Q: What does r²SCAN on HSE06 geometries give for Li on Al's site next to Sc on Al's site in wurtzite AlN (P63mc) (charge 0, spin 1, about Cs symmetry, nucleus: Al with 4 N at 1.87 to 1.91 Å, 1.91 Å from the atom with the most spin, mean of 2 alike)?
A: The e²qQ/h of ²⁷Al is 5.33 MHz and the site spin magnetisation (Voronoi-cell integration) is 0.000 electrons.